Within DFT-PBE, the Cd<sub>2</sub>SeTe(11-20) surface (space group P3m1) (6.8 Å thick film) is found to have a surface energy per unit area of 0.20 J m-2.

the VTaC<sub>2</sub>(11-20) surface (space group R-3m) (9.2 Å thick film) was studied in DFT-r2SCAN (remark: doubtful: it includes the strain energy of another functional's geometry), where its surface energy per unit area equals 3.33 J m-2.

Within PET-MAD-S 1.6+D3(BJ) (machine-learned potential), the ZnSnAsP(010) surface (space group Cc) (8.1 Å thick film) is found to have a surface energy per unit area of 0.88 J m-2.

The (110) surface of NiSi2 (space group Fm-3m) (7.6 Å film) was studied in DFT-r2SCAN (remark: doubtful: it includes the strain energy of another functional's geometry), where its surface energy per unit area equals 1.23 J m-2.

the WP(11-20) surface (space group P-6m2) (8.0 Å thick film) was studied in DFT-PBEsol, where its surface energy per unit area equals 2.68 J m-2.

Within DFT-PBE, the LiAsSe<sub>2</sub>(110) surface (space group C2/m) (5.4 Å thick film) (remark: doubtful: it includes the strain energy of another functional's geometry) is found to have a surface energy per unit area of 0.07 J m-2.

The (11-20) surface of PbCdSSe (space group R3m) (8.0 Å film) was studied in SevenNet-0 (machine-learned potential), where its surface energy per unit area equals 0.08 J m-2.

the Ti<sub>2</sub>Ni<sub>2</sub>GeSi(100) surface (space group Pmn2<sub>1</sub>) (3.6 Å thick film) was studied in DFT (LDA), where its surface energy per unit area equals 2.38 J m-2.